Calculated properties

compound, symmetry, case, theory, result
AgCu2AuSn2, I4mm, "(100) surface, 8.2 Å film", PET-MAD-S 1.6 (machine-learned potential), surface formation energy 0.87 J/m^2
HfSiC2, P3m1, "V_Hf[0] (site 3 of 3), 36-atom supercell, referenced to the pure elements", DFT-PBE, formation energy 7.88 eV